Computed values

crystal; space group; system; theory; remark; result
(11-20)-oriented rhombohedral B1 Na1 S2 surface; No. 167; terminated by Na (out of Na2S) over NaS (out of Na2S) and S, from the bulk band edges; r²SCAN; -; VBM depth below vacuum 4.53 eV
Ru2B3; P63/mmc; neutral B vacancy, site 2c at 1/3 2/3 0.25, B-rich; r²SCAN; -; formation energy 0.69 eV
Ga2GeO5; Cmcm; Ga vacancy; r2SCAN with HSE06 band edges; -; "number of unpaired electrons (q = +3) 0.00; number of unpaired electrons (q = 0) 1; number of unpaired electrons (q = -1) 0.00; number of unpaired electrons (q = -2) 1; number of unpaired electrons (q = -3) 0.00"
hafnon (HfSiO4); -; F_O–Va_Hf center; r²SCAN; "F_O–v_Hf(-5) has rearranged away from the named sites; the host may rearrange around F_O–v_Hf(-5); F_O–v_Hf(-5) may not be converged"; metastable charge-state transition level (-4/-5) referenced to the VBM 5.31 eV
(010)-oriented monoclinic Ba8 N7 Ni6 surface; No. 15; terminated by 2 Ba over 2 N; r²SCAN; -; Δz of surface Ba (positive away from the slab center) -0.31 Å
AgSnO(PO4); C2/c; Sn vacancy, in equilibrium with the phases into which the crystal would decompose; r2SCAN with HSE06 band edges; further charges may be stable; defect formation enthalpy with the Fermi energy at midgap 2.51 eV
corundum Al2O3; -; migration of the Hf_Al–Va_Al pair, q=-2; RPA+ on r2SCAN's orbitals; this method missed its lab check; hopping barrier within the (0 0 1) plane 2.61 eV
(100)-oriented orthorhombic Mg1 S2 Zn1 surface; No. 26; terminated by ZnS over MgS, from the bulk band edges; r²SCAN; -; VBM depth below vacuum 6.94 eV
Cu3In2GaSe6; C2; Cu vacancy, site 2a at 0 0 0; r2SCAN with HSE06 band edges; -; "charge-state transition level (0/-1) referenced to the VBM 0.04 eV; charge-state transition level (0/-1) under the CBM 0.91 eV"
CeCo4B4-type YRh4B4; -; boron diffusion via vacancies, path: the easiest; r2SCAN on a learned potential's paths; -; migration barrier 1.64 eV
hexagonal B2 Ni7 Y3; No. 194; Va_B^×, Wyck. 2b, frac. coords. 0 0 0.25, B-rich environment; r²SCAN; -; "formation energy before geometry optimization 1.33 eV; change in total magnetic moment 0.0 μ_B"
hexagonal Nb2 O9 Sr4; No. 176; H_i, Δμ at the growth limit of lowest defect ΔH_f; r2SCAN with HSE06 band edges; -; "defect formation energy of the +1 charge state for E_F at the valence band edge -2.22 eV; defect formation energy of the 0 charge state for E_F at the valence band edge 1.83 eV; defect formation energy of the -1 charge state for E_F at the valence band edge 5.11 eV"
rhombohedral C3 N6 Sc2; No. 167; P_N, reservoirs: phases into which the host would decompose; r2SCAN with HSE06 band edges; further charges may be stable; defect formation enthalpy with the Fermi energy at midgap 3.86 eV
(01-15)-oriented rhombohedral Fe2 O4 Tm1 surface; No. 166; terminated by Fe over O, O and Tm; r²SCAN; -; work function φ 3.79 eV
monoclinic Ba2 O13 Ti6; No. 12; Va_O^×, 4i site at (0.13, 0, 0.62), O-rich conditions; r2SCAN+U; -; change in total magnetic moment 2 μ_B
(30-2)-oriented monoclinic O7 Si2 Sr1 Zr1 surface; No. 14; terminated by SrZrSiO4 over O; r²SCAN; -; surface energy γ 1.46 J m⁻²
orthorhombic Ge1 Pt1 Se1; No. 29; Cl_Se, Δμ at the growth limit of lowest defect ΔH_f; r2SCAN with HSE06 band edges; further charges may be stable; defect formation enthalpy with the Fermi energy at midgap 0.36 eV
zinc-blende SiGe; -; As_Si–Va_Ge center, chemically ordered alloy; HSE06; As_Si–v_Ge(0) can rearrange into a lower defect; spin magnetic moment in the 0 charge state 1 μ_B
orthorhombic Ag1 S3 Ta1; No. 63; Cl_S, Wyckoff site 4c, atomic coordinates 0, 0.9, 0.25; r2SCAN with HSE06 band edges; -; "charge-state transition level (+1/0) referenced to the VBM 0.36 eV; charge-state transition level (+1/0) under the CBM 0.03 eV"
cubic Cu2 O1; No. 224; N_O–N_O center; r²SCAN; -; "E_bind ((N_O–N_O)^× from N_O^× + N_O^×, energy released on pairing) 0.12 eV; E_bind ((N_O–N_O)′ from N_O′ + N_O^×, energy released on pairing) 0.07 eV; E_bind ((N_O–N_O)′′ from N_O′ + N_O′, energy released on pairing) -0.36 eV"
Ca2MnAlO5; Ima2; Al and Mn on each other's sites, charge: 0; r2SCAN+U; -; antisite pair formation energy (nearby sites) 0.92 eV
Sb2Se2S; R-3m; (0001) surface, ending in Se over Sb, from the bulk band edges; HSE06; -; electron affinity 4.88 eV
orthorhombic Ag1 P1 S1; No. 62; F_S; r2SCAN with HSE06 band edges; -; "charge-state transition level (+1/-1) referenced to the VBM 0.52 eV; charge-state transition level (+1/-1) under the CBM 0.37 eV"
V3MoO6; R3; (01-12) surface, ending in O over O and 2 V, from the bulk band edges; r2SCAN+U; -; VBM depth below vacuum 4.20 eV